Simulation summary

type-A NiSi2 contact on Si(111), NiSi2(111)∥Si(111), with Ga dopant atoms on interfacial Si sites, areal density 1.95 × 10¹⁴ cm⁻² by DFT-r2SCAN (remark: an idealized interface; this method failed its lab check) -> E(impurity at interface) − E(impurity in bulk Si) -0.63 eV, segregation energy from bulk NiSi2 0.45 eV, ΔE for impurity transfer (bulk Si → bulk NiSi2) -1.08 eV, Schottky barrier height change for electrons relative to the clean interface 0.06 eV